a-Si₃N₄ with an areal density of 4.3 per nm² for NH₂ and 4.3 per nm² for NH, reaction [C4H10N]H* + HfCp(NMe2)3 → [C4H10N]Hf(C5H5)(NMe2)2* + HNMe2 (HfCp(NMe2)3 = (cyclopentadienyl)tris(dimethylamido)hafnium) at a full inhibitor layer of butylamine (bound by BuNH2 → C4H11N*; 1.7 per nm²), 1.16 nm² periodic slab model / r²SCAN+rVV10 (remark: an unconfirmed saddle; one patch of a glass that a learned potential made; other bonds change too; the slab has a lower form) / reacting H-N distance at the transition state (shorter of two) 1.25 Å / reacting H-N distance at the transition state (longer of two) 1.34 Å / reacting Hf-N distance at the transition state (shorter of two) 2.32 Å / reacting Hf-N distance at the transition state (longer of two) 2.35 Å
amorphous SiO₂ with 4.1 OH/nm², reaction O-H* + Ti(NMe2)4 → O-Ti(NMe2)3* + HNMe2 (Ti(NMe2)4 = tetrakis(dimethylamido)titanium) at a full inhibitor layer of bis(dimethylamino)dimethylsilane (bound by SiMe2(NMe2)2 + H* → SiC4H12N* + C2H7N; 2.1 per nm²), 1.45 nm² periodic slab model / r²SCAN+rVV10 (remark: an unconfirmed saddle; one patch of a glass that a learned potential made; the slab has a lower form) / reacting H-N distance at the transition state 1.26 Å / reacting Ti-O distance at the transition state 3.66 Å / reacting O-H distance at the transition state 1.22 Å / reacting Ti-N distance at the transition state 2.05 Å
amorphous HfO2 with 6.7 OH per nm², reaction O-H* + HfCp(NMe2)3 → O-Hf(C5H5)(NMe2)2* + HNMe2 (HfCp(NMe2)3 = (cyclopentadienyl)tris(dimethylamido)hafnium) at a full inhibitor layer of pyrrole (bound by pyrrole + OH* → C4H4N* + H2O; 3.3 per nm²), less one molecule per cell,, 1.19 nm² cell / r²SCAN+rVV10 (remark: an unconfirmed saddle; one patch of a glass that a learned potential made) / reacting H-N distance at the transition state 1.33 Å / reacting Hf-O distance at the transition state 2.22 Å / reacting O-H distance at the transition state 1.16 Å / reacting Hf-N distance at the transition state 2.43 Å